Calculated properties

According to r2SCAN, chalcopyrite ZnSiSb$_{2}$ has a volume of 27 Å³ per atom.